r2SCAN+rVV10 predicts that PtGeTe (space group P213) has a density of 10.65 g/cm³, an energy above competing phases of 24 meV/atom and a cohesive energy of 4.71 eV/atom.

DFT-r2SCAN gives Bi2Ga4O9 (space group Pbam) a density of 7.14 g/cm³, an energy above competing phases of -21 meV/atom and a cohesive energy of 4.61 eV/atom.

DFT-r2SCAN gives Zr6RuSb2 (space group P-62m) a density of 7.56 g/cm³, an energy above competing phases of 7 meV/atom, a cohesive energy of 5.72 eV/atom and a states at Fermi level of 0.96 per eV per atom.

r2SCAN+rVV10 gives Li₂BeGaAlS₅ (space group C2) a density of 2.53 g/cm³, an energy above competing phases of 30 meV/atom and a cohesive energy of 4.21 eV/atom.